Crystal	System	Theory	Remark	Increase in s-electron count within the atomic sphere relative to the same atom without the defect
InGaZnO<sub>4</sub> (amorphous, quench rate = 270 K/ps)	Zn atom (with a share of the trapped electrons; neighbours O at 1.96, 2.10 and 2.49 Å; nearest metal Ga at 2.60 Å; 2.11 Å from the defect) at an O vacancy holding one H (charge -1; as H on metal; the missing O was bonded to 2 In and 2 Zn; nearest metals Zn at 1.8 Å, In at 2.1 Å, Zn at 2.1 Å, In at 2.4 Å and Ga at 3.3 Å)	r2SCAN	a learned potential made the glass; it may ionize in a larger cell; metals trap two of the electrons, and in HSE06 such forms are almost never as stable as charge +1	0.12